[PBE0-1/3] MgIn₂Se₂Te₂ (C2, No. 5): bulk modulus = 27 GPa
[DFT (PBEsol)] ZrTi₂V₂N₅ (I4/mmm, No. 139): volume = 9.6 Å³ per atom
[r2SCAN meta-GGA] BaSi₂ (barium disilicide), slab model of the (010) surface, ~8 Å thick, outermost Ba replaced by La: work function = 3.95 eV
[HSE06+D3(BJ)] 1T-hafnium ditelluride (P-3m1, No. 164), zirconium atom occupying a hafnium lattice site, substitution level 1/9: density of states within about 0.4 eV of the Fermi level = 0.176 states/eV per atom
[DFT (PBEsol)] Al₂GeS (110) (I-42d, No. 122), film thickness 7.9 Å: theoretical band gap = 0.65 eV
[vdW-DF-C09] Y₂Se₂Te (Immm, No. 71), antimony atom occupying a tellurium lattice site, substitution level 1/7: net spin moment of the cell = 1 μB, largest spin moment on one atom = 0.654 μB
[PBEsol+D3(BJ)] U₃As₄ (I-43d, No. 220): density of states within about 0.4 eV of the Fermi level = 2.110 states/eV per atom, spin polarisation near the Fermi level = 74.66 %, largest spin moment on one atom = 1.714 μB [expt.: ordered moment 1.82 μB (Th3P4 type, for U, net moment along [111])]
[rev-vdW-DF2] Hf4Ti2Si3Ge (Cm) (remark: doubtful: it includes the strain energy of another functional's geometry): energy of mixing from Hf2TiSi2 and Hf2TiGe2 in the C2/m structure = 15.24 meV/atom
[r2SCAN meta-GGA] TiIrGe (Pnma), (001) surface, 7.3 Å film: work function = 4.17 eV
[DFT (PBEsol)] CrFe₂Rh₃ (010) (Cmmm, No. 65), film thickness 11.2 Å (remark: doubtful): work function = 4.84 eV
[HSE06 hybrid DFT] YMn₄Si₂ (110) (Cmmm, No. 65), film thickness 14.7 Å (remark: doubtful: it includes the strain energy of another functional's geometry): surface energy = 2.63 J/m²
[DFT (PBEsol)] Cs₂NiCl₅ (I4mm, No. 107): elastic constant C44 = 7.74 GPa, largest spin moment on one atom = 0.643 μB, Poisson's ratio (Hill average) = 0.282, longitudinal speed of sound in a polycrystal = 2.458 km/s, transverse speed of sound in a polycrystal = 1.353 km/s, elastic Debye temperature = 142.2 K
[HSE12s] RbBaBr₃ (100) (Pmmn, No. 59), film thickness 7.3 Å: ionization potential = 6.31 eV
[MACE-MPA-0+D3(BJ) (machine-learned potential)] Hf₄Te₃SeH₄I₄ (R3m, No. 160): formation energy = -0.98 eV per atom
[HSE06 hybrid DFT] Y₃Ag₃SnSe₈ (R-3m, No. 166): theoretical widest gap near the Fermi level = 0.692 eV, theoretical gap between filled and empty levels = 0.484 eV
[DFT (PBEsol)] BaAu₈Cu₄ (C2/m, No. 12), silver atom occupying a gold lattice site (14-fold site), substitution level 1/16: substitution energy = 0.05 eV
[HSE06+D3(BJ)] InSbO₃ (R-3, No. 148) (remark: doubtful): hole mass (harmonic mean over directions) = 1.609 m_e
[DFT (PBEsol)] Ga₄N₃P (Pm, No. 6): volume = 13.3 Å³ per atom
[PBEsol+D3(BJ)] Mg₄SnGeO₈ (F-43m, No. 216) (remark: doubtful: it includes the strain energy of another functional's geometry): energy of mixing from Mg2GeO4 and Mg2SnO4 in the Fd-3m structure = 13.17 meV/atom
[DFT (PBEsol)] Ir₂InO₆ (11-20) (P-31m, No. 162), film thickness 10.2 Å (remark: doubtful: the cells may differ in a second way, such as a distortion that only some of them made, so their differences needn't come from the stated change): surface energy = 1.39 J/m²
[DFT (PBEsol)] Sc₆Ge₂PTe₃ (010) (C2/m, No. 12), film thickness 17.7 Å: work function = 4.04 eV
[WC] Hf3ZrBi2P2 (P3m1): density of states within about 0.4 eV of the Fermi level = 0.332 states/eV per atom
[PET-OMAD-S (machine-learned potential)] AgInBi (Immm): formation energy = 0.02 eV per atom
[HSE06 hybrid DFT] MgAg₂SnSe₄ (I-4, No. 82), lead atom occupying a silver lattice site (site 2 of 2), substitution level 1/8 (remark: doubtful: it includes the strain energy of another functional's geometry): substitution energy = 0.98 eV
[r2SCAN meta-GGA] chalcopyrite silver aluminum telluride, chromium atom occupying an aluminum lattice site, substitution level 1/10: lattice constant a = 6.349 Å, lattice constant c = 12.20 Å, mean distance from the doped site to its 4 nearest neighbours = 2.658 Å, change in volume per atom = 0.019 %
[r²SCAN+D3(BJ)-ATM] Sr₂Cu₃O₅ (Cmmm, No. 65), nitrogen atom occupying an oxygen lattice site (site 2 of 3), substitution level 1/20: substitution energy = 3.71 eV
[OFR2] LaZnSi (I41md): theoretical band gap = 0.00 eV
[r2SCAN meta-GGA] Na₅PuO₆ (C2/m, No. 12), fluorine atom occupying an oxygen lattice site (site 1 of 2), substitution level 1/18 (remark: doubtful: it includes the strain energy of another functional's geometry): substitution energy = -1.99 eV
[BEEF-vdW] La₄Ag₂As₄SO (Cm, No. 8) (remark: doubtful: it includes the strain energy of another functional's geometry): formation energy = -1.43 eV per atom
[PET-MAD-S 1.6 (machine-learned potential)] HfTa₄Sb₄ (I4/m, No. 87): bulk modulus = 118 GPa
[r²SCAN+rVV10] Ag2Al (P4/nmm), (101) surface, 11.1 Å film: surface energy = 1.23 J/m²
[MS-B86bl] SrMg₄AgZn₂ (R-3m, No. 166): density of states within about 0.4 eV of the Fermi level = 0.408 states/eV per atom